DFT results

* BaMgCu2 (R-3m, rhombohedral): PET-OMat-S (machine-learned potential) average volume per atom 24.9 Å³/atom
* MoTi8 (I4/mmm, tetragonal): DFT (r2SCAN) average volume per atom 17.0 Å³/atom